Calculated properties

* tetragonal Au5 Cu4 Zn1 in No. 123: r2SCAN ⟨q$_{Bader}$⟩(Cu) 0.37 e, ⟨q$_{Bader}$⟩(Au) -0.42 e, ⟨q$_{Bader}$⟩(Zn) 0.62 e
* FeSe4O10 in Pnc2: r2SCAN+U shifted to the HSE06 gap refractive index extrapolated to infinite wavelength 3.74, high-frequency dielectric constant 14.0, n at 589 nm 1.63, long-wavelength Δn 1.949, birefringence at 589 nm 0.887, direct absorption edge (α = 1 μm⁻¹) 0.54 eV
* rhombohedral Hf1 In2 Mn1 O6 in No. 146: r2SCAN+U max. atomic-sphere spin moment m$_{s}$ 4.21 μB
* tetragonal ordered LaPt$_{2}$In$_{0.5}$Al$_{1.5}$ in No. 115: r2SCAN lightness in the CIE L*a*b* color space 78, a* -1, b* 8, C*$_{ab}$ 8
* C16H13N3O4S2 in P-1: HSE06 calculated energy band gap 3.7 eV
* Pt3Al5Si in C2/c: r2SCAN Re ε$_{r}$ at 633 nm wavelength -14, imaginary part of the relative permittivity at 633 nm 4.6
* tetragonal Mn1 Ni1 P2 Sr1 in No. 119: r2SCAN ⟨q$_{Bader}$⟩(Sr) 1.44 e, ⟨q$_{Bader}$⟩(Mn) 0.81 e, ⟨q$_{Bader}$⟩(Ni) 0.05 e, ⟨q$_{Bader}$⟩(P) -1.15 e
* orthorhombic ordered LiI$_{0.75}$Br$_{0.25}$ in No. 31: r2SCAN+rVV10 E$_{f}$ -1.5 eV per atom
* trigonal Cl6 Na1 Sr1 Y1 in No. 163: r2SCAN+rVV10 average atomic basin volume of sodium from Bader analysis 9.8 Å3, average atomic basin volume of strontium from Bader analysis 18.9 Å3, average atomic basin volume of yttrium from Bader analysis 13.8 Å3, average atomic basin volume of chlorine from Bader analysis 35.2 Å3
* YAlO2S in P4mm: r2SCAN shifted to the HSE06 gap direct absorption edge (α = 1 μm⁻¹) 5.21 eV, calculated absorption edge offset above E$_{g}$ 0.54 eV, direct absorption edge (α = 10 μm⁻¹) 5.59 eV, direct-transition absorption coefficient α(589 nm) 0.00 per μm, ideal solar conversion efficiency of a 0.5 micron thick PV cell without phonon-assisted absorption 0.0 %
* monoclinic Hf1 Mo1 Ta4 in No. 12: r2SCAN ⟨q$_{Bader}$⟩(Hf) 0.87 e, ⟨q$_{Bader}$⟩(Ta) -0.05 e, ⟨q$_{Bader}$⟩(Mo) -0.68 e
* tetragonal Ba2 Ge1 Pt4 Zn3 in No. 115: r2SCAN Re ε$_{r}$ at 633 nm wavelength -7.4, imaginary part of the relative permittivity at 633 nm 16
* monoclinic Sb1 Se2 in No. 12: r2SCAN+rVV10 pressure coefficient of the band gap dE_g/dP -93.8 meV/GPa, calculated V(dE_g/dV) 2.24 eV, calculated slope of the minimum direct gap vs. ln(V/V$_{0}$) 2.27 eV, modulus of hydrostatic compression 23.9 GPa
* triclinic H29 I2 Na5 O24 in No. 2: HSE06 calculated energy band gap 3.9 eV
* LuNiSn4 in Cmmm: r2SCAN DOS at E$_{F}$ 0.37 per eV per atom
* tetragonal Co1 Fe3 Pd12 in No. 123: r2SCAN shortest Fe–Pd distance 2.71 Å, shortest Co–Pd distance 2.72 Å